Computed values

monoclinic hafnium oxide (P2$_{1}$/c, monoclinic), complex of La on the Hf site and W on the Hf site (LaHf–WHf), charge -1, spin 1, about C1 symmetry, nucleus: O with 2 Hf at 2.05 to 2.09 Å and 1 W at 2.08 Å, 2.08 Å from the atom with the most spin by hybrid DFT (HSE06) → principal ¹⁷O hyperfine value (smallest in size) 2.64 MHz, principal ¹⁷O hyperfine value (middle in size) -2.85 MHz, principal ¹⁷O hyperfine value (largest in size) 7.38 MHz, core-polarization part of the isotropic ¹⁷O hyperfine coupling 2.08 MHz
α-alumina, complex of C on the Al site and C on the O site (CAl–CO), charge 0, spin 1/2, about C1 symmetry, nucleus: O with 1 C at 1.37 Å and 3 Al at 2.00 to 2.16 Å, 2.36 Å from the atom with the most spin by hybrid DFT (HSE06) → principal ¹⁷O hyperfine value (smallest in size) -7.60 MHz, principal ¹⁷O hyperfine value (middle in size) -9.24 MHz, principal ¹⁷O hyperfine value (largest in size) -27.2 MHz, core-polarization part of the isotropic ¹⁷O hyperfine coupling 4.04 MHz
β-gallium oxide (C2/m, monoclinic), complex of S on the O site and S on the O site (SO–SO), charge +1, spin 1/2, on the O site with 3 Ga at a mean 1.91 Å and the O site with 3 Ga at a mean 1.91 Å, about Ci symmetry, nucleus: O with 3 Ga at 1.84 to 1.93 Å, 3.15 Å from the atom with the most spin, mean of 2 alike by hybrid DFT (HSE06) (remark: this charge is never the stable one) → principal ¹⁷O hyperfine value (smallest in size) -18.2 MHz, principal ¹⁷O hyperfine value (middle in size) -18.3 MHz, principal ¹⁷O hyperfine value (largest in size) -31.2 MHz, core-polarization part of the isotropic ¹⁷O hyperfine coupling 3.15 MHz
cubic Y2O3 (Ia-3), Zr on Y's site next to Zr on Y's site, charge -1, spin 1/2, on the Y site with 6 O at a mean 2.28 Å and the Y site with 6 O at a mean 2.28 Å, about C1 symmetry, nucleus: O with 1 Zr at 2.17 Å and 3 Y at 2.26 to 2.31 Å, 2.17 Å from the atom with the most spin by hybrid DFT (HSE06) → principal ¹⁷O hyperfine value (smallest in size) -2.86 MHz, principal ¹⁷O hyperfine value (middle in size) -3.02 MHz, principal ¹⁷O hyperfine value (largest in size) -13.7 MHz, core-polarization part of the isotropic ¹⁷O hyperfine coupling 1.86 MHz
MgO (Fm-3m), Zn on Mg's site, charge +1, spin 1/2, about D2h symmetry, nucleus: O with 6 Mg at 2.08 to 2.12 Å, 3.0 Å from the atom with the most spin, mean of 4 alike by hybrid DFT (HSE06) → principal ¹⁷O hyperfine value (smallest in size) 1.16 MHz, principal ¹⁷O hyperfine value (middle in size) 1.18 MHz, principal ¹⁷O hyperfine value (largest in size) -4.11 MHz, core-polarization part of the isotropic ¹⁷O hyperfine coupling 1.40 MHz
rutile (titanium dioxide), Pd on the Ti site (PdTi), charge +1, spin 1/2, about C1 symmetry, nucleus: O with 3 Ti at 1.92 to 2.03 Å, 2.74 Å from the atom with the most spin, mean of 2 alike by hybrid DFT (HSE06) (remark: a lower, rearranged state exists) → principal ¹⁷O hyperfine value (smallest in size) -0.66 MHz, principal ¹⁷O hyperfine value (middle in size) -0.93 MHz, principal ¹⁷O hyperfine value (largest in size) -15.8 MHz, core-polarization part of the isotropic ¹⁷O hyperfine coupling 4.09 MHz
HfZrO4 (Pc), N on O's site next to Y on Zr's site, polar orthorhombic phase, Hf and Zr in alternate (001) planes, charge +1, spin 1/2, on the O site with 2 Hf and 1 Zr at a mean 2.11 Å, about C1 symmetry, nucleus: O with 2 Hf at 2.06 to 2.24 Å, 1 Zr at 2.15 Å and 1 Y at 2.34 Å, 2.77 Å from the atom with the most spin by hybrid DFT (HSE06) → principal ¹⁷O hyperfine value (smallest in size) -0.91 MHz, principal ¹⁷O hyperfine value (middle in size) -0.95 MHz, principal ¹⁷O hyperfine value (largest in size) -6.89 MHz, core-polarization part of the isotropic ¹⁷O hyperfine coupling 1.28 MHz
IGZO (InGaZnO$_{4}$) (P2/m, monoclinic), complex of Li on the Zn site and Li on the Zn site (LiZn–LiZn), Ga and Zn ordered in rows, charge -1, spin 1/2, about Cs symmetry, nucleus: O with 1 Li at 1.95 Å and 3 In at 2.12 to 2.14 Å, 2.87 Å from the atom with the most spin, mean of 2 alike by hybrid DFT (HSE06) → principal ¹⁷O hyperfine value (smallest in size) -0.38 MHz, principal ¹⁷O hyperfine value (middle in size) -0.60 MHz, principal ¹⁷O hyperfine value (largest in size) -12.6 MHz, core-polarization part of the isotropic ¹⁷O hyperfine coupling 3.09 MHz